DFT results

Ga3Zn8Y3 (space group Immm); r2SCAN meta-GGA; interband contribution to ε2 at 0.5 eV: 92; interband contribution to ε2 at 0.75 eV: 55; interband contribution to ε2 at 1 eV: 45; interband contribution to ε2 at 1.25 eV: 32; interband contribution to ε2 at 1.5 eV: 31; interband contribution to ε2 at 2 eV: 20
NH4Sb4F13 (space group I-4); r2SCAN meta-GGA; in-plane (ab) electron effective mass: 2.3 m₀; electron effective mass along the c axis: 1.5 m₀
Ga6RhRuBa2 (space group Immm); r2SCAN meta-GGA; wavelength of the dip in R(λ): 510 nm; R_min at the reflectivity dip: 45 %
MgSO4 (space group I41/amd); r2SCAN meta-GGA; CBM effective mass: 0.49 m₀
Bi2Nb (space group I4/mcm); r2SCAN+rVV10; average interband ε₂ between 800 and 2500 nm: 40
CaPtSb (space group P-6m2), 121Sb Mössbauer spectrum; r2SCAN meta-GGA; Sb IS vs. InSb: 1.64 mm/s; quadrupolar coupling constant at the Sb nucleus: -1.35 mm/s; Vzz(Sb): 3.07 ×10²¹ V/m²; EFG asymmetry parameter η at the Sb site: 0.00
WHfO4 (space group Cmmm); r2SCAN+U; V/N: 12.2 Å3/atom
SbOF3 (space group Cmcm); r2SCAN+rVV10; CBM effective mass: 0.54 m₀
ZnPd6Y (space group P4/mmm); r2SCAN meta-GGA; V/N: 15.9 Å3/atom
C25H24AgN8O3P (space group P1); r2SCAN+rVV10; bulk modulus divided by modulus of rigidity: 2.76; longitudinal sound velocity: 3.35 km s⁻¹; transverse sound velocity: 1.65 km s⁻¹; average sound speed v_avg: 1.86 km s⁻¹; Debye temperature θD: 255 K; minimum lattice thermal conductivity κ_min: 0.79 W m⁻¹ K⁻¹
GaMgNa2F7 weberite; r2SCAN shifted to the HSE06 gap; refractive index for 589 nm light polarised parallel to the a-axis: 1.38; n (E ∥ b, λ = 589 nm): 1.38; refractive index along the c axis at 589 nm: 1.37
Pd3NiY4 (space group Pm); r2SCAN meta-GGA; compression modulus: 88 GPa
La3Zn2In4 (space group C2/m); r2SCAN meta-GGA; elastic tensor component C11: 104 GPa; elastic tensor component C12: 40.2 GPa; elastic tensor component C13: 24.7 GPa; elastic tensor component C22: 130 GPa; elastic tensor component C23: 30.1 GPa; elastic tensor component C33: 116 GPa
IrBaSb (space group P213); r2SCAN+rVV10; Fermi-level density of states: 0.23 per eV per atom
Hf2ThN4 (space group Cmcm); r2SCAN meta-GGA; computed band gap with SOC: 0.00 eV
Au3NiLa2Ge4 (space group P-4m2); r2SCAN meta-GGA; magnitude of CQ(Ni): 2.34 MHz; highest pure quadrupole resonance frequency of nickel: 1.17 MHz